- W5Ti3 (#12), C_{i}×, 24-atom supercell, Ti-rich conditions: hybrid DFT (HSE06) (remark: doubtful: it includes the strain energy of another functional's geometry) energy of formation -1.28 eV
- PtSc6Se2 (#189), Se_{i}×, 27-atom cell, chemical potentials of the pure elements: DFT (PBEsol) energy of formation 0.17 eV
- Ta2Zr (#227), Zr_{Ta}×, 24-atom supercell, Zr-rich conditions: DFT (LDA) (remark: doubtful: it includes the strain energy of another functional's geometry) energy of formation 0.44 eV
- La8As3P3N (#166), V_{La}× (5-fold site), 30-atom cell, chemical potentials of the pure elements: hybrid DFT (HSE06) (remark: doubtful: it includes the strain energy of another functional's geometry) energy of formation 3.33 eV
- zincblende beryllium polonide (#216), Po_{Be}×, 32-atom supercell, Po-rich conditions: SCAN+rVV10 (remark: doubtful: it includes the strain energy of another functional's geometry) energy of formation 3.48 eV
- Zn6MgTe7 (#160), Te_{i}×, 42-atom cell, chemical potentials of the pure elements: DFT (PBEsol) energy of formation 1.56 eV
- BiSb2GaTe6 (#1), V_{Te}× (next to 2 Ga), 30-atom cell, chemical potentials of the pure elements: DFT (LDA) (remark: doubtful: it includes the strain energy of another functional's geometry) energy of formation 1.06 eV
- Ni2Al9 (P21/c), neutral Al vacancy (site 5 of 5), 44-atom cell, Al-rich: DFT (PBEsol) energy of formation 1.23 eV
- AuPd2Ca4 (#166), Au_{Pd}×, 28-atom cell, chemical potentials of the pure elements: hybrid DFT (HSE06) (remark: doubtful: it includes the strain energy of another functional's geometry) energy of formation 0.10 eV
- GaZnPdSr (#160), V_{Pd}×, 32-atom cell, chemical potentials of the pure elements: r²SCAN+SOC (remark: doubtful: it includes the strain energy of another functional's geometry) energy of formation 1.72 eV
- Y3Sc5N8 (C2/m), neutral Sc vacancy (site 1 of 3), 32-atom cell, from the pure elements: DFT (r2SCAN) energy of formation 10.20 eV
- TiHfN (#156), Ti_{i}×, 27-atom cell, chemical potentials of the pure elements: DFT (PBEsol) energy of formation 3.75 eV
- TiHf2GeO8 (#10), V_{O}× (next to 1 Ge and 2 Hf), 24-atom cell, chemical potentials of the pure elements: DFT (PBEsol) energy of formation 5.03 eV
- ZnCd2Mg3Te6 (#115), V_{Cd}×, 48-atom cell, chemical potentials of the pure elements: DFT (PBEsol) (remark: doubtful) energy of formation 2.73 eV
- ZnTe (zinc telluride) (#164), Zn_{i}×, 36-atom supercell, Zn-rich conditions: rVV10 (remark: doubtful) energy of formation 1.12 eV
- Zr4C3Si (#194), H_{i}×, 64-atom cell, chemical potentials of the pure elements: DFT (LDA) (remark: doubtful: it includes the strain energy of another functional's geometry) energy of formation -0.21 eV
- Zn7CdO8 (#156), V_{O}× (site 5 of 8), 64-atom cell, chemical potentials of the pure elements: DFT (LDA) (remark: doubtful: it includes the strain energy of another functional's geometry) energy of formation 4.62 eV
- Nb2CN (#187), C_{N}×, 32-atom cell, chemical potentials of the pure elements: SOGGA (remark: doubtful: it includes the strain energy of another functional's geometry) energy of formation 1.66 eV
- Bi2Pd4Ba (#136), Pd_{Ba}×, 28-atom cell, chemical potentials of the pure elements: DFT (r2SCAN) energy of formation 2.20 eV
- Sr5Ca2 (C2/m), neutral O interstitial, 28-atom cell, Ca-rich: DFT (PBEsol) energy of formation -5.34 eV
- BaSrCu2S2F2 (P4mm), neutral Cu vacancy, 32-atom cell, from the pure elements: DFT (r2SCAN) energy of formation 0.28 eV
- MoNb2TaS8 (#25), V_{S}× (site 3 of 4), 24-atom cell, chemical potentials of the pure elements: HSE06+D3(BJ) (remark: doubtful: it includes the strain energy of another functional's geometry) energy of formation 3.63 eV
- SnSi5C2Ge4 (#1), Sn_{Ge}× (site 2 of 4), 24-atom cell, chemical potentials of the pure elements: PET-OMat-S (machine-learned potential) energy of formation 0.84 eV
- CdKCO3F (#188), V_{F}×, 42-atom cell, chemical potentials of the pure elements: SevenNet-l3i5 (machine-learned potential) energy of formation 3.92 eV